| Compound | Case | Theory | Remark | Result |
|---|---|---|---|---|
| amorphous InGaZnO₄ cooled from the melt at 270 K/ps | 24 Zn atoms, defect-free, quenched sample 2 | DFT-r2SCAN | such values missed their lab check; a learned potential made the glass | site-averaged absolute value of C_Q for ⁶⁷Zn (all Zn sites) 26.1 MHz; average magnitude of C_Q(⁶⁷Zn) for the 19 Zn atoms bonded to 4 O 24.2 MHz; average magnitude of C_Q(⁶⁷Zn) for the 3 Zn atoms bonded to 5 O 21.8 MHz |
| CH2CCHCC adsorbed on Al/Rh-terminated RhAl(110) | - | RPBE//rev-vdW-DF2 | the same calculation in rev-vdW-DF2 missed its lab check | formation energy w.r.t. CH₄(g) + H₂(g) 8.69 eV |
| BCl + Cl⁺ + 2e⁻ channel in the electron ionization of gas-phase BCl₂ | - | PBE0-D3(BJ)//ωB97X-D3(BJ) | not checked against measurements | thermochemical threshold at 0 K 16.75 eV |
| rutile TiO2 with 2 Al for Ti and 1 Mo for Ti in 8 formula units | lowest arrangement found, stress-free, space group Imm2, the ideal rutile cell's axes a ≤ b, single domain at 0 K and fixed strain | DFT (LDA) | the same calculation in r2SCAN+rVV10 missed its lab check; the cell is polar, so this may be a frozen ferroelectric's response; undoped rutile TiO2 comes out much too soft | minimum principal static relative permittivity 31.5; intermediate principal static relative permittivity 39.5; maximum static dielectric eigenvalue ε_max 50.9 |
| Si(111) with one H on each top Si atom | etch step F2(g) → F (on a further H) + F (on a further Si), with the surface's Si-H parted, which frees HF (the first reaction of F2 near the Si-Si back bond of (*Si)3SiF), 1.15 nm² cell | HSE06-D3(BJ)//r2SCAN+rVV10 | not checked against measurements | reaction energy referenced to the separated reactants -6.75 eV |
| 2H-MoSe₂ (space group P63/mmc) doped with 2.0×10²¹ cm⁻³ bromine occupying 6.25% of the selenium sites | bulk layered crystal, periodic array of neutral dopants, at the undoped r2SCAN+rVV10 lattice, no spin-orbit coupling | HSE06 on r2SCAN+rVV10 geometries | not checked against measurements; its carriers are neither clearly free nor bound | ΔE_VBM (doped minus undoped, host cores aligned) -0.068 eV; band-unfolding weight of the VBM state 96 %; atom-projected weight of Br at the valence band edge EV 0.4 %; minority-minus-majority spin splitting of the valence band maximum (VBM) 0.128 eV |
| amorphous In-Zn mixed oxide with a molar In-to-Zn ratio of 5:1 | In atom (bonded to 5 O; 2.97 Å from the defect) at an O vacancy holding two H (charge 0; as two H on metals; the missing O was bonded to 4 In and 1 Zn; nearest metals Zn at 1.7 Å, In at 2.4 Å, In at 2.6 Å, In at 2.7 Å and In at 2.7 Å) | DFT-r2SCAN | such values missed their lab check, which had only other elements; a learned potential made the glass | C_Q (e²qQ/h) of ¹¹⁵In -275 MHz; electric field gradient asymmetry parameter 0.59 |
| gas-phase dissociation Mg(NMe2) → Mg + NMe2 | - | PBE0-D3(BJ)//ωB97X-D3(BJ) | not checked against measurements | energy required to break the bond at T = 0 K 1.24 eV |